| Compound | Symmetry | Theory | Remark | net spin moment [μ_B/atom] |
|---|---|---|---|---|
| FeNaS2 | I222, no. 23 | r2SCAN | - | 0.00 |
| NbScGe | P4/nmm, no. 129 | r2SCAN | the magnetic order is undecided | 0.20 |
| RuCoTiGe | F-43m, no. 216 | r2SCAN | - | 0.00 |
| sodium nitrate (NaNO3) | Cc, no. 9 | r2SCAN | - | 0.00 |
| LaMn4Sn2 | P42/mnm | r2SCAN | - | 0.00 |
| AlBa2S3Cl | P2_1/m, no. 11 | PBE | - | 0.00 |
| UBr3Cl | Imm2, no. 44 | r2SCAN+rVV10 | the magnetic order is undecided | 0.40 |
| Os2W3Ta4 | C2/m, no. 12 | PBE | - | 0.00 |